{"compound": "CrB-type nickel monoboride(001) surface", "system": "film thickness 7.4 Å", "method": "SevenNet-0 (machine-learned potential)", "surface energy [J/m2]": 1.85}
{"compound": "rock-salt rubidium bromide(110) surface", "system": "film thickness 7.3 Å", "method": "DFT (LDA)", "surface energy [J/m2]": 0.34}
{"compound": "RuPt4(110) surface", "space_group": "I4/mmm", "system": "film thickness 7.8 Å", "method": "DFT (PBEsol)", "remark": "doubtful: it includes the strain energy of another functional's geometry", "surface energy [J/m2]": 2.48}
{"compound": "ordered Mg0.5Zn0.5O(100) surface", "space_group": "Ama2", "system": "film thickness 11.5 Å", "method": "rigid-ion Morse (force field)", "surface energy [J/m2]": 1.34}